Calculated properties

According to HSE06-D3(BJ)//r²SCAN+rVV10, the etch step (*Si)2(*SiI)SiI + HI(g) → (*Si)(*SiI)SiI2 + *SiH (HI breaking the Si-Si back bond) on I-terminated Si(100)-(2×1) (one I per dimer atom) (periodic slab with a lateral area of 1.18 nm²) (remark: r2SCAN+rVV10 missed its lab check on barriers; a lower path may exist; includes the strain of a crowded layer) has a ΔE‡ relative to the adsorbed reactants of 2.80 eV, a TS energy relative to isolated reactants of 2.50 eV, an activation energy of the reverse reaction of 1.42 eV and an overall reaction barrier, taken as the greatest climb from any state to one after it of 2.80 eV.

According to r²SCAN+rVV10, the reaction Al-O + CH3OH → Al-OCH3 + H-O of one molecule with one Al-O bond in a-Al2O3 (one bond chosen for a low-lying TS, d(Al–O) = 1.73 Å, ∠Al–O–Al = 127° and 134° from this bond, 4 O on the attacked Al, 3 Al on the leaving O) (remark: a learned potential made the glass; the attacked bond doesn't fully break) has a calculated zone-center band gap of the transition-state supercell of 4.44 eV and a calculated product-state energy gap of the cell at the Gamma point of 4.21 eV.

At the DFT (r2SCAN) level, the coherent interface of C54 TiSi2(001) with Al-terminated α-Al2O3(0001) (interface built from 1 and 1 surface cells respectively, rotated 0.1° relative to each other, Al2O3 strain components 0.4% and -0.2%, shortest cell edge a and longest c) (remark: an idealized interface; a lower structure may exist; the interface was relaxed in a higher electronic state) shows a shortest Si-Al distance across the interface of 2.51 Å, a shortest Si-O distance across the interface of 2.80 Å, a shortest Ti-Al distance across the interface of 2.86 Å and a shortest Ti-O distance across the interface of 2.15 Å.

According to r²SCAN ΔSCF on r²SCAN+rVV10 geometries, an F atom (in a molecule with no bond to the surface; bonded to C; one of 3 alike) of intact adsorbed CF3COOH on α-cristobalite SiO2(101) slab with single (Q3) silanols at a coverage of 4.9 nm⁻² (surface coverage 0.61 nm⁻²) (remark: its lab check passed, but had no case like this) has a F 1s binding energy (referenced to the vacuum level of the adsorbate-free surface, calibrated to one measured line) of 694.18 eV.

At the scalar-relativistic MP2 level, a single gas-phase pair of neutral He and Cs atoms (lowest-lying state found, measured from the free-atom dissociation limit) (remark: not checked against measurements) shows an interaction potential at an internuclear distance of 0.125 Å of 5094.0 eV, an interaction potential at an internuclear distance of 0.15 Å of 3738.1 eV, an interaction potential at an internuclear distance of 0.2 Å of 2233.3 eV, an interaction potential at an internuclear distance of 0.25 Å of 1430.5 eV, an interaction potential at an internuclear distance of 0.3 Å of 957.3 eV and an interaction potential at an internuclear distance of 0.35 Å of 669.1 eV.

According to r²SCAN + T-matrix and Boltzmann transport, a Pt_Si center in 4H-CSi (4H, Si(h) site, charge state -1, 3 unpaired electrons, free-carrier scattering neglected, defect concentration 1×10²⁰ cm⁻³, directionally averaged) (remark: this method missed its lab check on dopants that give free carriers; the defect's scattering is probably a little low; leaves out scattering by the defect's spin or reorientation) has a lattice thermal conductivity at 300 K with defect scattering from force-constant changes only of 269 W m-1 K-1.

At the ωB97M-V level, the gas-phase reaction CoHI → Co + HI (remark: spin-orbit coupling is treated only roughly) shows an absolute wavenumber of the transition state's imaginary normal mode of 765 1/cm, a TS Co-H bond distance (cleaving bond) of 2.061 Å, a TS Co-I bond distance (cleaving bond) of 3.122 Å and an I···H separation in the TS structure for the nascent bond of 1.655 Å.

According to DFT (r2SCAN), missing O atom with 2 H atoms added, near the boundary of amorphous Al2O3 on amorphous InGaZnO4 (1.4 Å deep in a-Al2O3, measured from interface 2) (remark: one site in one model; a nearby site is lower; a lower state of another sort isn't counted; a lower structure may be missing; the passivant doesn't stay bonded at the defect; includes a wider rearrangement of the stack; an unsure charge correction; not checked against measurements) has an E_reaction (passivation, H2 reservoir) at EF = E_midgap of amorphous InGaZnO4, negative for exothermic of -2.45 eV.

At the HSE06 (relaxed in HSE06) level, one added water molecule (whole or as two hydroxyls) in amorphous In-Ga-Zn oxide (In:Ga:Zn = 3:1:2) (remark: a learned potential made the glass; not checked against measurements, and a related check on crystals missed) shows a standard deviation over sites beside voids of the energy as two hydroxyls less that as the whole molecule of 0.45 eV.

According to r²SCAN-D4//ωB97X-D3(BJ), the gas-phase ion-pair formation e⁻ + AlH(tBu) → AlH⁻ + tBu⁺ + e⁻ (remark: not checked against measurements) has a thermodynamic threshold energy at 0 K of 7.83 eV.

At the DFT (LDA) level, monoclinic (P21/c) Hf0.5Zr0.5O2 with Ba on 3.12% of the cation sites and compensating vacancies on 1.56% of the O sites (clamped to the polar phase's (111) plane at 0% biaxial strain, in its own lowest orientation, one quasi-random Zr16Hf15BaO63 cell) (remark: not checked against measurements) shows a one third of the trace of the optical dielectric tensor of 5.11.

According to r²SCAN+rVV10, one Cl2 molecule in amorphous Si40O40N18C10H14 cell representing SiOCN with 11 at.% H (at one cell's bottleneck, in a ring of 11 Si, 1 C, 3 N and 7 O atoms, centred 2.12 Å from the nearest atom of the undisturbed glass, closest contact Cl to H 2.46 Å, at the transition state) (remark: the glass is a bond-switching model; for the intact gas, which may also react with the glass) has a QTAIM charge of the molecule of 0.01 e, a bond length r of the molecule of 1.979 Å, a maximum host-atom displacement of 0.32 Å and a strain energy of the glass network of 0.19 eV.

According to HSE06 (relaxed in HSE06) + transition-state theory with r²SCAN prefactors, an O vacancy in amorphous Ga-Zn oxide (Ga:Zn = 2:1) (168-atom sample no. 1) (remark: a learned potential made the glass; not checked against measurements) has a trap-limited defect diffusivity at 100 °C as log10(D in cm²/s), EF at the CBM, trapping in charge state 0 of -33.6, a trap-limited defect diffusivity at 200 °C as log10(D in cm²/s), EF at the CBM, trapping in charge state 0 of -26.6, a trap-limited defect diffusivity at 300 °C as log10(D in cm²/s), EF at the CBM, trapping in charge state 0 of -22.1 and a trap-limited defect diffusivity at 400 °C as log10(D in cm²/s), EF at the CBM, trapping in charge state 0 of -18.9.

At the r²SCAN-D4/SMD//B3LYP-D4 with no outer waters level, the aqueous conversion of [Hf(SO4)(OH)2(H2O)3] (distorted octahedral, singlet, ligand bound by 1 sulfuryl O) to [Hf(SO4)(OH)2(H2O)2] (octahedral, singlet, ligand bound by 2 sulfuryl O) (balanced by liquid water; ligand, in any protonation state: sulfate) (remark: not checked against measurements) shows a ΔG°(25 °C) of 9.4 kJ/mol.

According to HSE06 on r²SCAN+rVV10 geometries, non-polar orthorhombic (Pbcn) Hf0.5Zr0.5O2 with Sc on 12.5% of the cation sites and Nb on 12.5% of the cation sites (stress-free, one quasi-random Hf12Zr12Sc4Nb4O64 cell) (remark: not checked against measurements) has an offset of the highest occupied level from that of the polar Pca2_1 phase, aligned at the anions of -0.36 eV and a conduction-band offset relative to the polar Pca21 phase (anion-aligned) of 0.25 eV.

At the HSE06 on r²SCAN geometries level, an In atom (bonded to 5 O; 3.07 Å from the defect) at an O vacancy holding two H (charge +2; as one H on metal and a hydroxyl; the missing O was bonded to 1 In, 1 Ga and 2 Zn; nearest metals Ga at 1.8 Å, Zn at 2.1 Å, In at 2.3 Å, Zn at 2.5 Å and Zn at 3.3 Å) in a-InGaZnO4 model prepared by cooling at 270 K/ps (remark: such values missed their lab check, which had only other elements; a learned potential made the glass) shows a nuclear quadrupole interaction constant C_Q(¹¹⁵In) of -146 MHz.

According to transition-state theory on rev-vdW-DF2//r²SCAN+rVV10 (no better than guessing on published processes), the initial uptake of AsH3 with no inhibitor on H-passivated Si(100)-2×1 surface (one H per dimer atom) relative to amorphous SiO2 with 4.1 OH groups per nm² (10 Pa precursor partial pressure) (remark: this method missed its lab check on sticking probabilities; first steps on ideal surfaces, not a film's selectivity; one patch of a glass that a learned potential made; the limits are for a further step that takes 1 s or no time; the slab has a lower form; this approach missed its lab check on selectivity) has a lower-limit uptake-rate ratio of hydrogen-passivated silicon to SiO2 at 400 °C (log10 scale) of 1.6, a lower-limit uptake-rate ratio of hydrogen-passivated silicon to SiO2 at 500 °C (log10 scale) of 1.0, a lower-limit uptake-rate ratio of hydrogen-passivated silicon to SiO2 at 600 °C (log10 scale) of 0.7, an upper bound of log₁₀ of the uptake rate on hydrogen-terminated silicon relative to SiO2 at 400 °C of 4.3, an upper bound of log₁₀ of the uptake rate on hydrogen-terminated silicon relative to SiO2 at 500 °C of 3.4 and an upper bound of log₁₀ of the uptake rate on hydrogen-terminated silicon relative to SiO2 at 600 °C of 2.8.

According to r²SCAN-D4//PBE0-D3(BJ), the gas-phase reaction TiF(OH)3 → TiF(OH)2 + OH (remark: not checked against measurements) has an enthalpy of bond dissociation at 298 K of 458.4 kJ/mol.

At the hybrid DFT (HSE06) level, V_P-mediated As_P diffusion in cubic InP in F-43m (path: the lowest for long-range travel, charge +1) (remark: a rival form or path lies close; the same calculation in r2SCAN missed its lab check) shows a pressure derivative of the migration barrier, dE_m/dP of 9.6 Å³, a biaxial strain sensitivity of the activation energy for migration, (001) plane, tension positive, signed minimum over orientations of -149 meV/%, a rate of change of the diffusion barrier with equibiaxial tensile strain in the (001) plane, highest value over orientations of 127 meV/%, a minimum strain derivative of the migration barrier over orientations, uniaxial stress along [110] (tensile strain positive) of -104 meV/% and a (∂Em/∂ε)_max over orientations, uniaxial stress along [110], tension positive of 69 meV/%.

At the r²SCAN+rVV10 level, HNMe2 adsorbed on bare cubic TaN(100), distorted (0.65 intact molecules per nm²) (remark: the thin slab distorts; the surface is metastable, as it has a lower form) shows a shortest bond from adsorbate N to surface Ta of 2.34 Å, a maximum change in C–N bond length upon adsorption of 0.023 Å and a maximum change in N–H bond length upon adsorption of 0.010 Å.

According to harmonic transition-state theory on RPBE//rev-vdW-DF2, CH2NH* → CHNH* + H* on Ir(111) (remark: the saddle has no imaginary mode on a rigid slab) has a log10(kf/s⁻¹) at 200 °C of 7.1, a log10(kf/s⁻¹) at 300 °C of 8.2, a log10(kf/s⁻¹) at 400 °C of 9.0, a common logarithm of the rate constant of the back reaction in s⁻¹ per site, at 300 °C and unit coverages of 4.4 and a log10 of the reactive sticking coefficient at 300 °C of -1.9.

At the r²SCAN with half a core hole level, an O atom (neighbours In at 2.10 Å (which has 5 O), In at 2.17 Å (5 O), In at 2.27 Å (5 O), In at 2.39 Å (6 O); 2.72 Å from the defect) at an O vacancy (charge 0; the missing O was bonded to 4 In; nearest metals In at 2.0 Å, In at 2.0 Å, In at 2.4 Å, In at 2.7 Å and In at 4.0 Å) in amorphous In2O3 (remark: such values missed their lab check; a learned potential made the glass; it may ionize in a larger cell) shows an O K-edge XANES onset shift (same atom, with defect minus without) of -0.26 eV and a defect-induced shift of the same atom's O K-edge absorption centroid of -0.36 eV.

According to ωB97M-V/SMD//B3LYP-D4, aqueous silicon–hydrogen bond oxidation in the Si(GeH3)(SiH3)2–H cluster model of SiGe with HO2⁻ as the oxidizing agent (multistep oxidation in 1 M etchant with 3 extra explicit solvent waters) (remark: this method missed its lab check) has a Gibbs free energy of the reactant complex relative to the separated reactants at 25 °C of 27.7 kJ/mol, a Gibbs energy of activation Δ‡G for TS1 measured from the isolated reactants (formation of the Si-O bond, 25 °C) of 34.1 kJ/mol, a Gibbs free energy of the intermediate (adduct) relative to the separated reactants at 25 °C of 16.6 kJ/mol and a free energy of the product complex with respect to the isolated reactants at 25 °C of -407.4 kJ/mol.

According to ωB97X-D3(BJ), the gas-phase ligand-exchange reaction MoO2Cl2 + SiH2Cl2 → MoH(O)2Cl + SiHCl3 has a new Mo–H bond length in the first product of 1.70 Å, a MBO of the newly formed Mo–H bond in product 1 of 0.93, a Hirshfeld atomic charge of molybdenum in product 1 of 0.86 e, a length of the new silicon–chlorine bond in the second reaction product of 2.03 Å, a Mayer bond order of the new Si-Cl bond in the second product of 1.22 and a q(Si) (Hirshfeld, second product) of 0.35 e.

According to CCSD(T)//ωB97X-D3(BJ), the gas-phase dissociative electron attachment e⁻ + AsH2(SiMe3) → AsH(SiMe3) + H⁻ (remark: not checked against measurements) has a thermodynamic threshold energy at 0 K of 2.39 eV.

According to DFT (r2SCAN), B20 CoSi(001)/TiN(111) CSL heterointerface (Ti-terminated TiN) with interstitial H (preferred site, area per solute 1.15 nm², surface cell ratio 6:15, relative rotation 0°, residual TiN strain 1.5% / -2.4%) (remark: an idealized interface, with no sites tried inside the TiN; the host has moments that may be an artifact; the interface was relaxed in a higher electronic state) has a r_min(H–Co) measured from the solute of 1.68 Å, a r_min(H–Ti) measured from the solute of 1.91 Å, a Bader charge of the H solute of -0.56 e and a H solute Voronoi volume of 8.7 Å³.

According to rev-vdW-DF2//r²SCAN+rVV10, the reaction Mo(cht)(CO)3 → C10H7MoO3* + H* (by C-H scission, on the surface's metal atoms; Mo(cht)(CO)3 = tricarbonyl(cycloheptatriene)molybdenum) at a full inhibitor layer of butanethiol (bound by BuSH → C4H9S* + ½ H2; 5.6 per nm²) on clean (100) surface of TiN (lateral cell area: 1.78 nm²) (remark: not checked against measurements; from a constrained structure, not a true saddle; other bonds change too; the inhibitors move aside, over an unknown barrier; the reference layer relaxed to a lower form) has an ETS relative to the separated reactants of 6.87 eV and an ETS(inhibited) − ETS(uninhibited), each at its best site of 7.03 eV.

At the transition-state theory on r²SCAN+rVV10 level, the reaction Hf(NMe2)4 → C8H23HfN4* + H* (by C-H scission; Hf(NMe2)4 = tetrakis(dimethylamido)hafnium) at a full inhibitor layer of benzaldehyde (bound by benzaldehyde → C7H5O* + ½ H2; 2.5 per nm²) on clean (0001) facet of Ru (1.57 nm² supercell, gas pressure 10 Pa) (remark: not checked against measurements; assumes that the H is carried off; the inhibitors move aside, over an unknown barrier; with estimated vibrations) shows a log₁₀ of the net reaction rate per surface site (s⁻¹) at 150 °C, side reactions ignored of 1.2, a log₁₀ of the net reaction rate per surface site (s⁻¹) at 250 °C, side reactions ignored of -0.3 and a log₁₀ of the net reaction rate per surface site (s⁻¹) at 350 °C, side reactions ignored of -1.3.

According to HSE06 on r²SCAN geometries, an O atom (bonded to 4 In; 3.79 Å from the defect) at an O vacancy holding one H (charge -1; as H on metal; the missing O was bonded to 3 In and 1 Zn; nearest metals In at 2.0 Å, In at 2.1 Å, Zn at 2.3 Å, In at 2.5 Å and Zn at 3.3 Å) in amorphous In-Ga-Zn-O (In:Ga:Zn = 2:1:1) (remark: such values missed their lab check; a learned potential made the glass; it may ionize in a larger cell; metals trap two of the electrons, and in HSE06 such forms are almost never as stable as charge +1; includes a lasting rearrangement of the glass; the sign means little, as η is near 1) has a nuclear quadrupole coupling constant C_Q of ¹⁷O of 2.47 MHz.

At the LAK on r²SCAN geometries level, SnO2 (P42/mnm) with H on 3.12% of the O sites (1.7×10²¹ cm⁻³) (periodic array of neutral dopants, at the undoped r2SCAN lattice, no spin-orbit coupling) (remark: the same calculation in HSE06 missed its lab check; the Fermi level is uncertain) shows a Fermi level relative to the valence band maximum of 3.600 eV and an optical band gap widening of 1.648 eV.

At the transition-state theory on CCSD(T)//PBE0-D3(BJ) with Lindemann falloff level, the gas-phase reaction Al(EtCp)(CH3)2 → Al(CH3)3 + cyclo[C(CH2)CHCHCHCH] (remark: the same calculation in ωB97M-V missed its lab check on main-group rates; a bond opens before this saddle, over an unknown barrier) shows a log10 of the upper limit to the rate constant in s⁻¹ at 300 °C in 100 Pa of N2 of -4.9.

At the r²SCAN+rVV10 level, tetragonal (P42/nmc) HfO2 with Ca on 6.25% of the cation sites and compensating vacancies on 3.12% of the O sites (clamped to the polar phase's (001) plane at +2% biaxial strain, in its own lowest orientation, one quasi-random Hf30Ca2O62 cell) (remark: not checked against measurements; the tetragonal cell is distorted, and is tetragonal only on average) shows a calculated E_gap (counting any defect levels) of 4.77 eV.